## (111) surface of TiN with every site of the next N layer taken by NH, those unreacted N-H bonds that were held in place (5 per cell) around the step N-H* + MoO2Cl2 → N-MoO2Cl* + HCl, 0.9 nm² cell
finite-field PBEsol results
remark: not checked against measurements; an idealized termination; the product may have lower forms; each bond is taken as a local mode
summed infrared intensity of their stretches (after the step, field normal to the surface): 18 km/mol

## β-Si3N4(0001) covered with NH2 (6.0 nm⁻²) and NH (6.0 nm⁻²), band of the wag of NH2 bonded to two Si (mixed with the twist of NH2 bonded to two Si; one mode per cell) at the reacting site before the step N-MoCl4* + NH3 → N-MoCl3(NH2)* + HCl (earlier: MoCl5 binds at N-H and loses Cl as HCl; one surface proton had also moved), 1.5 nm² cell
rev-vdW-DF2 results
remark: not checked against measurements
infrared intensity (per cell, field normal to the surface): 11 km/mol

## BiSbTe3 (P2/m), germanium at the antimony position, an ordered alloy, with the pure elements as reservoirs
rev-vdW-DF2 with HSE06 band edges results
remark: an unsure finite-size correction; not checked against measurements
formation energy with Fermi level in mid gap: -0.01 eV
most stable charge with Fermi level in mid gap: -1 e

## Mo solute atom in the [001]-tilt Σ5 (310) symmetric grain boundary of bcc W, one solute atom per 0.79 nm²
DFT-PBEsol results
remark: only its sign in r2SCAN was checked against measurements
Rice-Wang change in the work of separation per solute atom (negative if embrittling) (solute at its most stable site on either fracture surface): -0.29 eV

## otherwise bare Ge(001)-(2×1), reaction SiHCl2* → SiHCl* + Cl* (decomposition of an adsorbed fragment; the group's Cl moves to a surface Ge atom that is bonded to its site, and its Si atom bonds to a surface Ge atom that is bonded to its site) at neighbouring atoms of two dimers in one row (Ge-SiHCl2 and Ge-H), 2.56 nm² cell
transition-state theory on rev-vdW-DF2//r2SCAN+rVV10 results
remark: r2SCAN+rVV10 missed its lab check on barriers; a state with two lone dangling bonds may have a lower, spin-polarized form; the reference surface relaxed to a lower form
log10 of the rate constant of crossing the barrier in s⁻¹ (300 °C): 5.5
log10 of the rate constant of crossing the barrier in s⁻¹ (400 °C): 6.5
log10 of the rate constant of crossing the barrier in s⁻¹ (500 °C): 7.3

## reaction Ti(N(CH3)2)Cl2* → TiCl2* + N(CH3)2* on Si-terminated C49-TiSi2(021) (axes a < c < b)
r2SCAN+rVV10//rev-vdW-DF2 results
remark: the same calculation in rev-vdW-DF2 missed its lab check
activation barrier from the adsorbed reactant: 0.23 eV

## gaseous IrHCl3, name: trichlorohydridoiridium
binary-encounter-Bethe (BEB) theory on G0W0 levels//ωB97X-D3(BJ) results
remark: not checked against measurements
peak total electron-impact ionization cross section: 16.7 Å²
electron energy at the peak of the ionization cross section: 70 eV

## In2O3 (amorphous), O atom (bonded to 4 In at 2.09 to 2.21 Å), defect-free, quenched sample 5
LAK on r2SCAN geometries results
remark: such values missed their lab check; a learned potential made the glass
quadrupole coupling C_Q of ¹⁷O: 1.54 MHz

## amorphous InGaZnO4 with 6.9 OH groups/nm², C atom (bonded to H, 2 C and Pt) of intact adsorbed Pt(MeCp)Me3, coverage 0.86 per nm²
r2SCAN ΔSCF on r2SCAN+rVV10 geometries results
remark: not checked against measurements; one small patch, and a learned potential made the glass; the surface is metastable, as it has a lower form; partly dissociated, with a bond stretched by over 18%; a bond of the surface opens
core-level C 1s binding-energy shift (relative to C bonded to H, 2 C and Pt in gaseous Pt(MeCp)Me3, 1.42, 1.43 and 2.33 Å from its heavy neighbours): -1.38 eV
initial-state part of the C 1s shift (relative to C bonded to H, 2 C and Pt in gaseous Pt(MeCp)Me3, 1.42, 1.43 and 2.33 Å from its heavy neighbours): -0.53 eV
final-state (screening) part of the C 1s shift (relative to C bonded to H, 2 C and Pt in gaseous Pt(MeCp)Me3, 1.42, 1.43 and 2.33 Å from its heavy neighbours): -0.85 eV

## reaction Ir(MeCp)(chd)(g) + 6 HCOOH(g) → Ir(s) + C6H6(g) + 12 CO(g) + 21/2 H2(g), chd: 1,3-cyclohexadiene
rev-vdW-DF2 results
remark: this method missed its lab check, putting depositions too far uphill
electronic reaction energy: 14.00 eV
reaction free energy with each gas at 1 bar (200 °C): 0.36 eV
reaction free energy with each gas at 1 bar (300 °C): -1.92 eV
reaction free energy with each gas at 1 bar (400 °C): -4.22 eV

## a-In–Ga–Zn–O with cation ratio In:Ga:Zn = 1:4:1, O atom (bonded to 2 Ga and 1 Zn; to 1 In, 2 Ga and 1 Zn without the defect; 1.88 Å from the defect) at interstitial H (charge +1; as a hydroxyl; nearest metals Ga at 2.4 Å, Ga at 2.4 Å, Ga at 2.8 Å, Zn at 2.9 Å and Ga at 3.0 Å)
DFT-r2SCAN results
remark: such values missed their lab check; a learned potential made the glass; the sign means little, as η is near 1
quadrupole coupling C_Q of ¹⁷O: 4.09 MHz
field-gradient asymmetry η: 0.98

## In-Ga-O in the amorphous phase (In:Ga at. ratio 1:5), O atom (bonded to 1 In and 2 Ga; 2.58 Å from the defect) at an O vacancy (charge 0; the missing O was bonded to 2 In and 2 Ga; nearest metals Ga at 1.0 Å, Ga at 2.2 Å, In at 2.2 Å, In at 2.8 Å and Ga at 3.2 Å)
DFT-r2SCAN results
remark: such values missed their lab check; a learned potential made the glass
quadrupole coupling C_Q of ¹⁷O: 5.97 MHz
field-gradient asymmetry η: 0.73

## Si (silicon) (Fd-3m), Ru interstitial at the perfect screw dislocation, Burgers vector 1/2⟨110⟩, line along ⟨110⟩, core structure: glide set, reconstructed with a double period, one defect per 15.4 Å of line
DFT-r2SCAN results
distance from Ru to its nearest atom (in the bulk, charge 0): 2.44 Å
Löwdin charge of Ru (in the bulk, charge 0): 0.22 e
Hirshfeld moment of Ru (in the bulk, charge 0): 0.96 μB
relaxation volume (in the bulk, charge 0): 2.2 Å³

## wurtzite GaN (P63mc), interstitial Ir, charge +2, spin 1/2, about Cs symmetry, nucleus: Ga with 3 N at 1.86 to 2.08 Å and 1 Ir at 2.33 Å, 2.33 Å from the atom with the most spin, mean of 2 alike
DFT-HSE06 results
remark: this charge is never the stable one; the isotropic part lacks core polarization
principal ⁶⁹Ga hyperfine value (smallest in size): -11.1 MHz
principal ⁶⁹Ga hyperfine value (middle in size): -15.6 MHz
principal ⁶⁹Ga hyperfine value (largest in size): -17.4 MHz

## Al3Sc (scandium trialuminide) (Pm-3m), random distribution of Re on the Al sublattice, 2.9 per 100 lattice sites, or 4% of the Al sites, atoms at rest, averaged over directions
PBEsol + Kubo-Greenwood results
residual resistivity: 71.8 μΩ cm
residual resistivity per defect concentration: 25 μΩ cm per % of sites

## inward migration of fluorine at the stepped (211) surface of rhodium, the most weakly bound atom of an adsorbed layer of 5.6 F atoms/nm² (4 per cell), with the others left on the surface, from its most stable site up to 2.15 Å deep to that 2.15 to 4.3 Å deep
r2SCAN+rVV10 on rescaled rev-vdW-DF2 geometries results
remark: not checked against measurements; the slab may have a lower magnetic state; metastable, as a structure with a displaced host atom lies lower; the saddle leads to a state with a displaced host atom; not the effective barrier, as the route passes a lower minimum that would trap the atom
energy of the saddle point relative to the starting site (without zero-point energy): 0.68 eV

## θ-aluminum oxide (C2/m), missing aluminum atom, on the Al site with 4 O neighbours at a mean 1.77 Å, net spin 2 μB at charge +1 and 3 μB at charge 0
DD-r2SCAN results
remark: the spin is unsure; one vibration describes it poorly; such values missed their lab check
Huang Rhys factor (charge +1, from the geometry of charge 0): 11
effective phonon energy (charge +1, along the +1/0 configuration coordinate): 163 meV
effective phonon energy (charge 0, along the +1/0 configuration coordinate): 47 meV

## a shorted capacitor of polar (Pca21) Hf0.5Zr0.5O2 (001) between Ti-ended TiN(111) electrodes, 8 cation planes thick, ordered alloy, rock-salt TiN strained to fit the film, abrupt single-domain model, polarization counted from cubic fluorite, with Ta in place of all the outermost cations and 1/2 O added for each outermost cation at its top interface, polarized toward the top interface
PBEsol on r2SCAN+rVV10 geometries results
remark: not checked against measurements; the reference film became distorted at an interface
shift of the top interface's electron barrier from the stoichiometric interface's: 0.66 eV

## α-cristobalite SiO2(101) slab bearing 4.9 single silanols (≡Si-OH) per square nanometer of surface, band of the antisymmetric C-H stretch of CH3 bonded to N (the 3rd highest in wavenumber of 3 such; one mode per cell) at the reacting site after the step Hf-O-H* + SiH(NMe2)3 → Hf-O-SiH(NMe2)2* + HNMe2 (earlier: HfCl4 binds at O-H and loses Cl as HCl, then H2O replaces the grafted group's Cl with OH, releasing HCl (three times)), 1.6 nm² cell
r2SCAN+rVV10 results
remark: not checked against measurements; the product may have lower forms
infrared intensity (per cell, field normal to the surface): 0.3 km/mol

## the gas-phase dissociative ionization e⁻ + PCl2(NiPr2) → PCl2⁺ + NiPr2 + 2 e⁻
r2SCAN-D4//ωB97X-D3(BJ) results
remark: not checked against measurements
thermochemical threshold energy at 0 K: 11.45 eV

## In-Zn-O in the amorphous phase (In:Zn at. ratio 1:2), O atom (neighbours Zn at 1.90 Å (which has 2 O), Zn at 2.00 Å (4 O), Zn at 2.07 Å (4 O), In at 2.12 Å (5 O); 2.78 Å from the defect) at an O vacancy holding one H (charge 0; as H on metal; the missing O was bonded to 1 In and 3 Zn; nearest metals Zn at 2.0 Å, Zn at 2.3 Å, Zn at 2.3 Å, In at 2.4 Å and Zn at 2.7 Å)
HSE06 on r2SCAN geometries results
remark: not checked against measurements; a learned potential made the glass; it may ionize in a larger cell; this form is never the stable one in HSE06
isotropic ¹⁷O hyperfine coupling: -77.0 MHz
principal ¹⁷O hyperfine value (smallest in size): -62.0 MHz
principal ¹⁷O hyperfine value (middle in size): -63.0 MHz
principal ¹⁷O hyperfine value (largest in size): -105 MHz

## polar orthorhombic hafnia (Pca2_1), carbon-zirconium pair (C_{O}–Zr_{Hf}), charge +1, spin 1/2, on the O site with 4 Hf at a mean 2.18 Å, about C1 symmetry, nucleus: O with 2 Hf at 2.03 to 2.08 Å and 1 Zr at 2.24 Å, 2.56 Å from the atom with the most spin
r2SCAN on HSE06 geometries results
remark: the electron may be partly the host's own
quadrupole coupling eQVzz/h of ¹⁷O: 1.74 MHz
net spin on the atom (in its Voronoi cell): 0.043 electrons

## RhSi (rhodium silicide) (Pnma), Na_{i} migration, axes b < a < c
optB86b-vdW on r2SCAN geometries results
remark: not checked against measurements
migration barrier (along [010]): 0.96 eV
migration barrier (within the (100) plane): 1.22 eV
migration barrier (in all three dimensions): 1.59 eV
solution energy at the highest saddle (against bulk Na): 5.30 eV
energy of the true interstitial above the lowest form, where it takes a host atom's site: 0.20 eV
migration barrier as a true interstitial, never resting on a host atom's site: 1.02 eV

## Si on Hf's site near the interface of amorphous HfO2 on amorphous In3GaZn2O8, 6.2 Å into the amorphous HfO2 from interface 1, at a site bonded to 6 O, Fermi level at the VBM of amorphous In3GaZn2O8, against Si and hcp Hf
DFT-HSE06 results
remark: one site in one model; a hybrid's energy for a metal is a doubtful reference; not checked against measurements
formation energy (charge 0): 2.95 eV